Simulation summary

marshite (CuI) by HSE06 -> calculated band-gap energy 2.67 eV [experimental value: band gap 2.95 eV (298 K)]
Al₂BiSb (aluminum bismuth antimonide) in I4̄2d, No. 122 by r²SCAN -> calculated band-gap energy 1.01 eV
Bi₇RuO₈(NO₃)₈ in P2, No. 3 by HSE06 -> calculated band-gap energy 2.36 eV
Rh₂BiSb (rhodium bismuth antimonide) in Pmn2₁, No. 31 by HSE06 -> calculated band-gap energy 0.00 eV
B2AsP in P3m1 by HSE06 -> calculated band-gap energy 1.48 eV
Rh-In-Bi compound Rh₂InBi₂ in P3̄m1, No. 164 by PBEsol -> calculated band-gap energy 0.00 eV
Ga24NbB7N32 in P1 by HSE06 -> calculated band-gap energy 1.60 eV
Mg₃Ga₈Al₂Sn₃P₁₆ in P4̄2c, No. 112 by HSE06 -> calculated band-gap energy 2.19 eV
Tl₂ThBr₆ (thallium thorium bromide) in P2₁/c, No. 14 by HSE06 -> calculated band-gap energy 4.52 eV
Mg₄HgAl₂Se₈ (magnesium mercury aluminum selenide) in P2, No. 3 by HSE06 -> calculated band-gap energy 2.41 eV
Zn₂P₂S₆ in C2/m, No. 12 by HSE06 -> calculated band-gap energy 3.19 eV [experimental value: optical gap 3.4 eV]
Zr24Sn7RuO64 in P-43m by HSE06 -> calculated band-gap energy 3.67 eV
ZnPdF₆ (zinc palladium fluoride) in R3̄, No. 148 by r2SCAN0 -> calculated band-gap energy 5.20 eV
Ti₂SnO₆ (titanium tin oxide) in C2/m, No. 12 by HSE06 -> calculated band-gap energy 4.02 eV
Cs3K9B24O40Br4 in Cm by HSE06 -> calculated band-gap energy 6.39 eV
YInS2 in R-3m by HSE06 -> calculated band-gap energy 1.54 eV
AgGaTeSe in I212121 by r2SCAN+rVV10 -> calculated band-gap energy 0.78 eV
Zr6CuAu2 in I4/mmm by r²SCAN -> calculated band-gap energy 0.00 eV
CaBi₂O(BO₃)₂ in Pnma, No. 62 by r2SCAN+rVV10 -> calculated band-gap energy 3.74 eV
YZnAsS in P3m1, No. 156 by HSE06 -> calculated band-gap energy 1.67 eV
Mg4TiN4 in P-1 by r2SCANh -> calculated band-gap energy 2.87 eV
Li₄Cd₂Sn₂SeS₇ in P1, No. 1 by HSE06 -> calculated band-gap energy 2.81 eV
Rb₂BeSiO₄ in P6₃mc, No. 186 by GW (G0W0 from r2SCAN) -> calculated band-gap energy 6.68 eV
Ge₂TeI₂ in R3̄m, No. 166 by HSE06 -> calculated band-gap energy 1.65 eV